Task: estimate the DFT-LDA result for orthorhombic RbTiSSe in Pmm2, no. 25.
Answer: ΔE_f -1.07 eV per atom

Task: estimate the DFT-LDA result for tetragonal ZrWSe5 in I4mm, no. 107 (P = 6 GPa) (remark: doubtful).
Answer: DOS within ~0.2 eV of E_F 0.532 states/eV per atom

Task: estimate the DFT (PBE) result for tetragonal Sr2ZrNbO6 in P4/mmm, no. 123.
Answer: cell parameter a 4.117 Å, unit-cell parameter c 8.241 Å, crystal density 5.414 g cm⁻³ and mean nearest-neighbour distance 2.213 Å

Experimentally, unstrained PbS (cubic, Fm-3m) has a density of 7500 kg/m³ (299 K).
Task: estimate the DFT (PBEsol) result for B1 PbS ([110] axis strained uniaxially by +1%).
Answer: crystal density 7.704 g cm⁻³, mean nearest-neighbour distance 2.950 Å, shortest Pb–neighbor distance in the first coordination shell 2.950 Å, distance from lead to the furthest atom in its first coordination sphere 2.957 Å and average strain perpendicular to the loading direction -0.315 %